DFT results

orthorhombic ScCu14Al in Pmm2; r2SCAN meta-GGA; volumetric mass density 8.18 g cm⁻³; energy relative to the most stable decomposition products 51 meV per atom; cohesive energy 3.95 eV atom⁻¹; total density of states (TDOS) at EF 0.40 per eV per atom
monoclinic Nb3SeS3 in Cm; r2SCAN+rVV10; G 63 GPa; modulus of elasticity 159 GPa
LaTaNi2Si2 in P-6m2; r2SCAN meta-GGA; E_form -0.72 eV atom⁻¹
half-Heusler LiMgSb; r2SCAN+rVV10; magnetic moment per atom 0.00 μB per atom
monoclinic BaZn3S4 in P2; r2SCAN meta-GGA; magnetic moment per atom 0.00 μB per atom
trigonal KInSb in P-3m1; r2SCAN+rVV10; E_form -0.33 eV atom⁻¹
rhombohedral ordered In0.5Ga0.5S in R3m; the study of doping limits (r2SCAN+rVV10, against HSE06's band edges); E_pin(p-type) − E_VBM -0.01 eV; depth of the n-type pinning level below the bottom of the conduction band -0.27 eV; larger of the doping-limit offsets EC − E_lim(n) and E_lim(p) − EV -0.01 eV
orthorhombic Hf2BC in Cmcm; r2SCAN meta-GGA; magnetic moment per atom 0.00 μB per atom
monoclinic Mg3Co2Ga7 in C2/c, (010) face; RPBE; ΔE_ads of undissociated N2 at the RPBE level -0.11 eV
BeAl2O4 in Pmma; r2SCAN meta-GGA; magnetic moment per atom 0.00 μB per atom
trigonal Ni2Sn4Te in P-3m1; r2SCAN meta-GGA; volumetric mass density 7.30 g cm⁻³; cohesive energy 3.62 eV atom⁻¹; total density of states (TDOS) at EF 0.447 per eV per atom
orthorhombic Ba2Nb2O7 in Cmc21; r2SCAN+rVV10; cell volume per atom 14.6 Å3/atom
monoclinic TlMo2O5 in C2/m; r2SCAN meta-GGA; G 41 GPa; modulus of elasticity 103 GPa
orthorhombic TiTa2C3 in Immm; HSE06 hybrid DFT; calculated energy band gap 0.00 eV
monoclinic Li3Ni2TiO6 in C2, neutral missing oxygen atom (VO), O-rich conditions; r2SCAN+U; E_form 1.87 eV
cubic AlRhF6 in Fm-3m, (100) face; r2SCAN meta-GGA; E_vac − E_VBM 8.24 eV
Ca2FeAlO6 in P21/c; r2SCAN meta-GGA; E_form -2.63 eV atom⁻¹
orthorhombic MgRhSn2 in Cmcm, (041) face; r2SCAN meta-GGA; E_vac − EF 4.06 eV
Ba4Sr12LaSbS16 in P-1; r2SCAN+rVV10; magnetic moment per atom 0.00 μB per atom
tetragonal NbNi2Cu in I4/mmm, (001) face, non-spin-polarized; r2SCAN meta-GGA; surface energy γ 2.56 J/m2
Ta3W8N18 in Amm2; r2SCAN meta-GGA; cell volume per atom 10.8 Å3/atom
SrAl4O7 in P63/m; r2SCAN meta-GGA; E_form -3.33 eV atom⁻¹
orthorhombic TlPSeS2 in Immm; G0W0 from r2SCAN (with r2SCAN's spin-orbit coupling added); calculated spin-orbit-corrected G0W0 minimum direct gap 2.54 eV; calculated energy difference between the lowest direct and fundamental quasiparticle gaps (G₀W₀ including spin–orbit coupling) 0.01 eV
Hf2B2O7 in P-1; r2SCAN meta-GGA; calculated energy band gap 4.70 eV